Compound, Space group, Case, Method, Electron affinity [eV], experimental value
HfSSe, C2/m, "sheet, 3 layers", r2SCAN, 5.20, -
O1 Sn1, Pmn21, "freestanding sheet, 4 layers", HSE06, 3.06, "O1 Sn1 (P4/nmm): electron affinity 3.8 eV (printed film about 4 nm thick, UPS)"